crystal, space group, theory, ΔH_f [eV/atom]
Sn7Ge6Pb3, "Pm, No. 6", HSE, 0.1
Zr2CAs, "P63/mmc, No. 194", r²SCAN, -1.2
TaPd, "Pmma, No. 51", DFT-LDA, -0.3
ordered Hf1.5Ti0.5Rh, "P4/mmm, No. 123", rev-vdW-DF2, -0.6
ordered W0.5Mo0.5Pt, "Pmmm, No. 47", PET-OMat-S (machine-learned potential), -0.2
Cd3HgZn2TeSe5, Cm, PET-OMat-S (machine-learned potential), -0.5
PdNi2ZnCd2, "I4mm, No. 107", SevenNet-0 (machine-learned potential), -0.2
Co3Ag2Ni, "C2/m, No. 12", PET-OMat-S (machine-learned potential), 0.3